Within r²SCAN, La4Os6O19 (space group I23) is found to have a minimum osmium–oxygen bond distance d_min of 1.96 Å and a minimum lanthanum–oxygen bond distance d_min of 2.50 Å. Within r²SCAN, La2NiGa3 (space group No. 8) is found to have a minimum nickel–gallium bond distance d_min of 2.49 Å, a nearest-neighbour spacing d(Ga–Ga) of 2.69 Å and a minimum lanthanum–gallium bond distance d_min of 3.07 Å. Within r²SCAN, CuMg2IrO6 (space group No. 14) is found to have a minimum copper–oxygen bond distance d_min of 1.85 Å, a minimum iridium–oxygen bond distance d_min of 1.91 Å and a minimum magnesium–oxygen bond distance d_min of 2.00 Å. C4H3N5 (space group No. 14) was studied in r²SCAN+rVV10, where its minimum carbon–hydrogen bond distance d_min equals 1.08 Å, its nearest-neighbour spacing d(N–N) equals 1.30 Å and its minimum carbon–nitrogen bond distance d_min equals 1.32 Å. V12RhSn3 (space group No. 47) was studied in r²SCAN, where its nearest-neighbour spacing d(V–V) equals 2.26 Å, its minimum vanadium–rhodium bond distance d_min equals 2.65 Å and its minimum vanadium–tin bond distance d_min equals 2.73 Å. Within r²SCAN, NbVCu2Si4 (space group No. 99) is found to have a minimum copper–silicon bond distance d_min of 2.39 Å, a nearest-neighbour spacing d(Si–Si) of 2.49 Å, a minimum vanadium–silicon bond distance d_min of 2.55 Å and a minimum niobium–silicon bond distance d_min of 2.63 Å. Within r²SCAN+U, Cu2CrO4 (space group Fd-3m) is found to have a minimum chromium–oxygen bond distance d_min of 1.78 Å and a minimum copper–oxygen bond distance d_min of 2.07 Å. Within r²SCAN, Y3Rh9Sn3B2 (space group No. 189) is found to have a minimum rhodium–boron bond distance d_min of 2.26 Å, a minimum rhodium–tin bond distance d_min of 2.68 Å and a minimum yttrium–rhodium bond distance d_min of 2.87 Å. Within r²SCAN, Ti2Se3 (space group No. 9) is found to have a minimum titanium–selenium bond distance d_min of 2.48 Å. Within r²SCAN, Ca2Pt2Zn15 (space group No. 166) is found to have a nearest-neighbour spacing d(Zn–Zn) of 2.54 Å, a minimum platinum–zinc bond distance d_min of 2.68 Å and a minimum calcium–platinum bond distance d_min of 2.96 Å. Within r²SCAN, GdMnON (space group No. 129) is found to have a minimum manganese–nitrogen bond distance d_min of 1.98 Å and a minimum gadolinium–oxygen bond distance d_min of 2.26 Å. Within r²SCAN, NbFeNiRh (space group No. 47) is found to have a minimum niobium–iron bond distance d_min of 2.65 Å and a minimum nickel–rhodium bond distance d_min of 2.65 Å. SrCa3N2Br2 (space group No. 6) was studied in r²SCAN, where its minimum calcium–nitrogen bond distance d_min equals 2.44 Å, its minimum strontium–nitrogen bond distance d_min equals 2.58 Å and its minimum calcium–bromine bond distance d_min equals 3.06 Å. Ag2AlGeS4 (space group No. 82) was studied in r²SCAN, where its minimum aluminum–sulfur bond distance d_min equals 2.26 Å, its minimum germanium–sulfur bond distance d_min equals 2.42 Å and its minimum silver–sulfur bond distance d_min equals 2.55 Å. Eu3GaP3 (space group No. 64) was studied in r²SCAN+rVV10, where its minimum gallium–phosphorus bond distance d_min equals 2.40 Å, its minimum europium–gallium bond distance d_min equals 2.95 Å and its minimum europium–phosphorus bond distance d_min equals 2.95 Å. ZrZnGa6 (space group No. 65) was studied in r²SCAN, where its nearest-neighbour spacing d(Ga–Ga) equals 2.48 Å, its minimum zinc–gallium bond distance d_min equals 2.75 Å and its minimum zirconium–gallium bond distance d_min equals 2.79 Å. Within r²SCAN, Fe2Ge (space group No. 189) is found to have a minimum iron–germanium bond distance d_min of 2.35 Å. Fe2Rh3Ir5 (space group No. 12) was studied in r²SCAN, where its minimum iron–rhodium bond distance d_min equals 2.63 Å, its minimum iron–iridium bond distance d_min equals 2.64 Å, its nearest-neighbour spacing d(Ir–Ir) equals 2.67 Å and its minimum rhodium–iridium bond distance d_min equals 2.67 Å. V3Al2C (space group P4132) was studied in r²SCAN, where its minimum vanadium–carbon bond distance d_min equals 2.07 Å and its nearest-neighbour spacing d(Al–Al) equals 2.47 Å. MgCr2Al10 (space group No. 63) was studied in r²SCAN, where its minimum chromium–aluminum bond distance d_min equals 2.57 Å, its nearest-neighbour spacing d(Al–Al) equals 2.68 Å and its minimum magnesium–aluminum bond distance d_min equals 3.10 Å. Within r²SCAN, HfV2B6 (space group P6/mmm) is found to have a nearest-neighbour spacing d(B–B) of 1.70 Å, a minimum vanadium–boron bond distance d_min of 2.36 Å and a minimum hafnium–boron bond distance d_min of 2.40 Å. FeRu6Ga5 (space group Cmmm) was studied in r²SCAN, where its minimum ruthenium–gallium bond distance d_min equals 2.57 Å and its minimum iron–ruthenium bond distance d_min equals 2.58 Å. Within r²SCAN+rVV10, Tl3CePu2Te6 (space group No. 12) is found to have a minimum plutonium–tellurium bond distance d_min of 3.15 Å, a minimum cerium–tellurium bond distance d_min of 3.19 Å and a minimum thallium–tellurium bond distance d_min of 3.43 Å. Within r²SCAN, Hf6MoFe5 (space group No. 65) is found to have a minimum hafnium–iron bond distance d_min of 2.70 Å and a minimum hafnium–molybdenum bond distance d_min of 2.75 Å.